Simulation summary

LAK on r²SCAN geometries predicts that an O atom (bonded to 3 Ga; 2.71 Å from the defect) at an O vacancy holding one H (charge -1; as H on metal; the missing O was bonded to 3 Ga; nearest metals Ga at 1.7 Å, Ga at 1.8 Å, Ga at 2.5 Å, Ga at 3.0 Å and Ga at 3.7 Å) in amorphous Ga2O3 (remark: such values missed their lab check; a learned potential made the glass; metals trap two of the electrons, and in HSE06 such forms are almost never as stable as charge +1) has an electric quadrupole coupling constant C_Q of the O-17 nucleus of 5.26 MHz.

r²SCAN+rVV10 predicts that wurtzite GaN with Be on 8.33% of the cation sites and Ti on 8.33% of the cation sites (stress-free, one quasi-random Ga40Be4Ti4N48 cell) (remark: not checked against measurements) has an ε$_{11}$^S (static, ⊥ c) of 10.42 and a clamped static relative permittivity along the c axis of 12.20.

a collision-limit estimate on r²SCAN-D4//PBE0-D3(BJ) predicts that the gas-phase reaction Os(PF3)4 → Os(PF3)3 + PF3 (remark: not checked against measurements; a ground state's spin is unsure) has a maximum possible log10 k∞ at 200 °C, k∞ in s⁻¹ of -5.6, a maximum possible log10 k∞ at 300 °C, k∞ in s⁻¹ of -1.2 and a maximum possible log10 k∞ at 400 °C, k∞ in s⁻¹ of 1.9.

LAK on r²SCAN geometries gives an O atom (bonded to 1 In and 3 Zn; 2.56 Å from the defect) at interstitial H (charge -1; as H on metal; nearest metals Zn at 1.8 Å, Ga at 1.8 Å, In at 2.1 Å, In at 2.7 Å and Zn at 3.1 Å) in InGaZnO$_{4}$ (amorphous) (remark: such values missed their lab check; a learned potential made the glass; usually not the lowest form at this charge; the sign means little, as η is near 1) an electric quadrupole coupling constant C_Q of the O-17 nucleus of -1.95 MHz.

RPBE-D3//r²SCAN+rVV10 gives Zr(NEtMe)4 adsorbed on β-Si3N4(0001) with 6.0 F and 6.0 NH per nm² (coverage 0.67 per nm², intact) (remark: not checked against measurements) an adsorption energy E$_{ads}$ (negative = exothermic) of -0.72 eV.

transition-state theory on rev-vdW-DF2//r²SCAN+rVV10 gives the reaction MoCl5 → MoCl4* + Cl* (dissociative adsorption) on bare Rh(111) (0.99 nm² cell) (remark: r2SCAN+rVV10 missed its lab check on barriers; its electronic state is in doubt; r2SCAN+rVV10's magnetism here may be an artefact) a log10 of the rate constant in s⁻¹ from the adsorbed state at 100 °C of 10.7, a log10 of the rate constant in s⁻¹ from the adsorbed state at 200 °C of 11.1, a log10 of the rate constant in s⁻¹ from the adsorbed state at 300 °C of 11.4 and a log10 of the rate constant in s⁻¹ from the adsorbed state at 400 °C of 11.6.

HSE06 ΔSCF on r²SCAN+rVV10 geometries predicts that a surface O atom (bonded to 2 Al, and to Al of the adsorbate; 0.1 Å above the adsorbate-free surface's top heavy atom; one of 2 alike) beside reacted AlMe2Cl (split into C2H6Al (on Al and O) and Cl (on Al)) on bare amorphous Al2O3 (coverage 0.90 per nm²) (remark: its lab check passed, but had no case like this; one small patch, and a learned potential made the glass; other products may be lower) has an O 1s binding energy (referenced to the vacuum level of the adsorbate-free surface, calibrated to one measured line) of 537.25 eV and a ΔBE(O 1s) vs. the substrate peak of 0.43 eV.

r²SCAN+rVV10 gives one N2 molecule in amorphous SiO$_{2}$ (densified) (at one cell's bottleneck, in a ring of 9 Si and 9 O atoms, centred 2.12 Å from the nearest atom of the undisturbed glass, closest contact N to O 2.42 Å, at the transition state) (remark: the glass is a bond-switching model) a Bader charge q$_{mol}$ of the molecule of -0.05 e, a separation of the bonded atoms in the molecule of 1.111 Å, a maximum host-atom displacement of 0.38 Å and a strain energy of the glass network of 0.72 eV.

ωB97M-V/C-PCM//B3LYP-D4 predicts that H$_{3}$PO$_{4}$-induced Si–O scission of Si(NHSiH$_{3}$)(OSiH$_{3}$)(OH)-OSiH$_{3}$ (SiON cluster model) in water (3 further explicit waters, etchant at 1 mol/L, associative path) (remark: this method missed its lab check) has an effective activation Gibbs energy at 25 °C (maximum rise above the lowest preceding minimum, reactants included) of 68.7 kJ mol⁻¹ and a decadic logarithm of the Eyring–Polanyi rate per bond in s⁻¹ at 25 °C with etchant at 1 mol dm⁻³ of 0.8.

r2SCAN gives wurtzite AlN with Sc on 50% of the cation sites ((0001) film at -3% biaxial strain, one quasi-random Al24Sc24N48 cell) (remark: the same calculation in r2SCAN+rVV10 missed its lab check) an electromechanical coupling factor kt² of 16.4 %.

transition-state theory on RPBE with r²SCAN+rVV10's prefactor predicts that Zr_1 on clean TiN(100) (remark: the same calculation in r2SCAN+rVV10 missed its lab check on barriers; the program warned about an electronic state) has an adatom hop rate per path along the easy diffusion direction at 25 °C of 1e+09 s⁻¹, an adatom hop rate per path along the easy diffusion direction at 100 °C of 4.4e+09 s⁻¹, an adatom hop rate per path along the easy diffusion direction at 250 °C of 2.3e+10 s⁻¹ and an adatom hop rate per path along the easy diffusion direction at 400 °C of 5.9e+10 s⁻¹.

PBEsol predicts that the hcp Ru (10-13)[1-210] symmetrical tilt grain boundary containing Ta (1.5 solute atoms per nm²) (remark: the same calculation in r2SCAN missed its lab check) has a segregation energy at the most favorable segregation site, referenced to the lowest-energy bulk Ru site (negative means segregation is favorable) of -0.61 eV.

PBEsol on HSE06 geometries predicts that a H$_{\mathrm{i}}$ center in tetragonal HfSiO$_{4}$ [I4$_{1}$/amd, tetragonal] (charge 0, spin 1/2, about C2 symmetry, nucleus: O with 1 Si at 1.64 Å and 2 Hf at 2.14 to 2.21 Å, 2.04 Å from the atom with the most spin, mean of 2 alike) (remark: this charge is never the stable one; the sign means little, as η is near 1) has a ¹⁷O C$_{Q}$ of -2.52 MHz.

r²SCAN+rVV10 predicts that the etch step (*Si)2(*SiH)SiH + NH3(g) → (*Si)(*SiH)SiH(NH2) + *SiH (NH3 breaking the Si-Si back bond) on Si(100)-(2×1), with one H on each dimer atom (1.18 nm² cell) has a new silicon–nitrogen bond length in the product of 1.71 Å and a new silicon–hydrogen bond length in the product of 1.49 Å.

PBE0-D3(BJ) on r²SCAN+rVV10 geometries gives the reaction La-O + HF → La-F + H-O of one molecule with one La-O bond in amorphous phase of LaAlO$_{3}$ (at one 2.5 Å bond picked as typical, with the attacked La bonded to 6 O, and the leaving O to 1 Al and 3 La at angles of 94°, 98° and 141° to the bond) (remark: a learned potential made the glass) a calculated zone-center band gap of the bare supercell before adding the molecule of 6.00 eV.

PBEsol ΔSCF on r²SCAN+rVV10 geometries gives a surface N atom (bonded to 2 H and Ga, and to Mo of the adsorbate; 0.2 Å above the adsorbate-free surface's top heavy atom) beside the adsorbed product of the step N-H* + MoO2Cl2 → N-MoO2Cl* + HCl on GaN(10-10), with one NH2 on each top Ga and one H on each top N (coverage 1.01 per nm²) (remark: its lab check passed, but had no case like this; the product may have lower forms) a N 1s binding energy (referenced to the vacuum level of the adsorbate-free surface, calibrated to one measured line) of 402.81 eV and a ΔBE(N 1s) vs. the substrate peak of 1.57 eV.

r²SCAN+rVV10 predicts that halite-type Al$_{0.83}$Sc$_{0.17}$N with gallium replacing 50% of the host cations (stress-free, one quasi-random Ga24Al16Sc8N48 cell) has a volume per cation of 18.67 Å^3.

r²SCAN+rVV10//rev-vdW-DF2 gives breakdown of CCCHCO already adsorbed on molybdenum (110) into CHCO* and C2* (remark: the same calculation in rev-vdW-DF2 missed its lab check) an intrinsic activation energy of the surface step, from the adsorbed reactant of 0.80 eV.

optB88-vdW//rev-vdW-DF2 gives breakdown of W(CH$_{3}$)$_{6}$ already adsorbed on tungsten (110) into W(CH$_{3}$)$_{5}$* and CH$_{3}$* (remark: the same calculation in rev-vdW-DF2 missed its lab check) an intrinsic activation energy of the surface step, from the adsorbed reactant of 0.09 eV and an apparent activation energy relative to the gas-phase reactant of -0.79 eV.

HSE06 at r²SCAN's lattice predicts that B on Si's site next to a vacancy of Si in zinc-blende SiGe [F-43m] (an ordered alloy, charge -1, Cs symmetry, local vibrational mode: the highest of 3, mainly a stretch of Ge-B) (remark: another spin is lower in r2SCAN) has a harmonic mode frequency ω (64-site supercell, Brillouin zone sampled at one point) of 577 cm^-1.

r²SCAN+rVV10 predicts that the reaction O-H* + MoOCl4 → O-MoOCl3* + HCl on Cu2O(100) with 5.6 bridging OH per nm² (a model of copper's native oxide) (1.43 nm² cell) (remark: this method missed its lab check on barriers; a spin crossing wasn't calculated; an electron probably moves on adsorption) has a surface reaction barrier starting from the adsorbed state of 0.61 eV.

scalar-relativistic ωB97M-V gives a neutral Te atom interacting with a neutral Ir atom in vacuum (lowest electronic state found, relative to the separate atoms) (remark: not checked against measurements; lacks spin-orbit coupling, which matters here) an E$_{int}$ at R = 1.2 Å of 132.4 eV, an E$_{int}$ at R = 1.3 Å of 85.06 eV, an E$_{int}$ at R = 1.4 Å of 53.83 eV, an E$_{int}$ at R = 1.5 Å of 33.05 eV, an E$_{int}$ at R = 1.6 Å of 19.54 eV and an E$_{int}$ at R = 1.8 Å of 5.173 eV.

HSE06 predicts that monoclinic (P21/c) Hf0.5Zr0.5O2 with Ge on 9.38% of the cation sites (stress-free, one quasi-random Zr15Hf14Ge3O64 cell) has a mean static k value at fixed strain of 18.4, a lowest eigenvalue of the clamped static dielectric tensor of 15.9, a median principal value of the static relative permittivity tensor, constant strain of 18.8 and a largest eigenvalue of the static dielectric tensor at fixed strain of 20.6.

rev-vdW-DF2 gives the reaction cyclo[CH(SiH3)CHCHCHCH]* → cyclo[CH(SiH2)CHCHCHCH]* + H* on Si/Ti-terminated C54-TiSi2(131) (axes a < b < c) a r(Si···H) of the scissile bond in the transition structure of 2.02 Å, a TS imaginary mode frequency with a frozen slab (absolute value) of 454 cm^-1, a net atomic Bader charges summed over the adsorbate in the transition state of -1.70 e and a ZPE(TS) − ZPE(reactant state) of -0.07 eV.

HSE06 + transition-state theory with a kT/h prefactor gives a normally bonded Si-Si pair near the interface between SiO$_{2}$ and the (001) face of Si$_{0.75}$Ge$_{0.25}$ constrained to the Si in-plane lattice parameter (1.6 Å into the Si0.75Ge0.25 from interface 1, total charge 0, reaction: Si-Si + H2 → Si-H + H-Si) (remark: one path at one site in one model; not checked against measurements) a log10 of the reverse-reaction rate per second with zero-point vibrational energy correction, 125 °C of -6.7 and a log10 of the reverse-reaction rate per second with zero-point vibrational energy correction, 400 °C of 1.5.

optB88-vdW//rev-vdW-DF2 predicts that the bond-breaking step that turns adsorbed CH$_{3}$CCC(CH$_{3}$)O into adsorbed CH$_{3}$CCCCH$_{3}$ plus oxygen adatom on Al/Rh-terminated RhAl(110) (remark: the same calculation in rev-vdW-DF2 missed its lab check) has an intrinsic activation energy of the surface step, from the adsorbed reactant of 0.99 eV and an apparent activation energy relative to the gas-phase reactant of -1.77 eV.

HSE06 predicts that interstitial O near the a-HfO$_{2}$/a-InGaZn$_{4}$O$_{7}$ interface (1.2 Å into the amorphous HfO2 from interface 1, bonded to 2 O at charge +2, bonded to 2 Hf + 1 Zn at charge -2) (remark: one site in one model; shallow levels aren't counted; includes a wider rearrangement of the stack; the defect moves or rebonds away from this site; its depth differs with its charge) has a stable charge state at the a-InGaZn$_{4}$O$_{7}$ VBM of 2 e and an equilibrium charge state at E$_{F}$ = E$_{C}$ in a-InGaZn$_{4}$O$_{7}$ of -2 e.

ωB97M-V/C-PCM//B3LYP-D4 gives the aqueous reaction between H$_{3}$PO$_{4}$ and Si(OH)$_{3}$-CH$_{2}$SiH$_{3}$ (a cluster analogue of SiC or SiCO) that breaks the Si–C linkage (3 further explicit waters, etchant at 1 mol/L, dissociative path) (remark: this method missed its lab check) a G$_{rel}$ of the reactant complex (RC) at 25 °C, with the infinitely separated reactants set to zero of 25.4 kJ mol⁻¹, a free energy ΔG of the first reaction intermediate (scissile bond intact) relative to the separate reactants at 25 °C of 145.9 kJ mol⁻¹, a G$_{rel}$ of Int2 (bond cleaved without replacement, T = 25 °C, isolated reactants as zero) of 124.2 kJ mol⁻¹, a Gibbs energy of the third intermediate relative to the separated reactants (with the bond broken and nothing in its place, 25 °C) of 125.4 kJ/mol, a G$_{rel}$ (TS4, Si-O formation, 25 °C, zero at separated reactants) of 129.4 kJ mol⁻¹ and a product-complex free energy at 25 °C, referenced to the free reactants of -67.4 kJ mol⁻¹.

ωB97X-D3(BJ) predicts that the gas-phase reaction HfCpCl3 + cyclo[NHSiH2NHSiH2] → Hf(NHSiH2NHSiH2(cyclo[CHCHCHCHCH]))Cl3 (second reactant: a molecular model of a silazane ring of two Si; surface modeled: silicon nitride) (remark: the new group bends back onto the metal, which a surface may not allow; a structure keeps a stray imaginary mode) has a reaction entropy change ΔS at 298 K and a pressure of 1 bar of -180.0 J/(mol K) and a ZPE correction to ΔH$_{rxn}$ of 4.7 kJ mol⁻¹.

r²SCAN+rVV10 predicts that monoclinic (P21/c) ZrO2 with Y on 12.5% of the cation sites, Ti on 6.25% of the cation sites and compensating vacancies on 3.12% of the O sites (stress-free, one quasi-random Zr26Y4Ti2O62 cell) has an effective coordination of Y atoms of 6.3, a mean bond length of yttrium atoms of 2.252 Å, an effective coordination of Zr atoms of 6.6, a mean bond length of zirconium atoms of 2.138 Å, an effective coordination of Ti atoms of 5.3 and a mean bond length of titanium atoms of 1.955 Å.

PBEsol gives the loosely packed step along the [11-2] direction on the (111) facet of Al$_{3}$Sc (L12 structure, unreconstructed, one layer high, from the vicinal (243) surface with terraces 8.6 Å wide, lowest-energy edge termination in PBEsol at midway chemical potentials, whose least coordinated atom is Sc with 6 neighbours, with 0.33 more Sc atoms per period than the crystal and its terraces would have) (remark: such dipoles came out smaller than the few measured ones) an electric dipole moment of one repeat length of step (positive for work function change ΔΦ < 0) of 1.394 D.

HSE06 on r²SCAN geometries gives an O atom (bonded to 2 In and 2 Ga at 1.88 to 2.44 Å) in amorphous In-Ga oxide (In:Ga = 3:1) (defect-free, quenched sample 1) (remark: such values missed their lab check; a learned potential made the glass) an electric quadrupole coupling constant C_Q of the O-17 nucleus of -2.42 MHz.